Calculated properties

r2SCAN run on Sc2Fe3Al(0001) surface (P63/mmc, no. 194), terminated by half a plane of Al over Sc finished: moment within spheres of topmost atoms (Fe) = 2.56 μB
r2SCAN+rVV10 run on C18H32MnN2O8P2(010) surface (P-1, no. 2), terminated by H over H, CH (out of CH2O), 2 H (out of C2H3), H, C2H (out of C2H3), CO, HO (out of CH2O), H, P and 2 H finished: moment within spheres of topmost atoms (Mn) = 4.17 μB
r2SCAN+rVV10 run on C16H20Cl2FeMnN6O2 (P-1), (01-2) surface, ending in HN over half a plane of H, CH and C3H finished: moment within spheres of topmost atoms (Mn) = 4.16 μB
r2SCAN run on Co5Ga6(001) surface (Immm, no. 71), terminated by Co over CoGa2 finished: moment within spheres of topmost atoms (Co) = 1.33 μB